Computed values

## reaction intermediate of Hf(CH3O)4 + SiH2Cl2 → Hf(CH3O)3Cl + SiH2ClOCH3 (ligand exchange, gas phase), spin multiplicity 1, containing both the breaking and the forming bonds
ωB97X-D3(BJ) results
Hf-O internuclear distance for the bond broken in going from reactants to products: 2.11 Å
Hf-O MBO (bond broken on reaction): 0.55
Si-Cl internuclear distance for the bond broken in going from reactants to products: 2.15 Å
Si-Cl MBO (bond broken on reaction): 0.88
r_Hf–Cl (bond formed during the reaction): 2.72 Å
MBO of the Hf–Cl bond that forms in the reaction: 0.31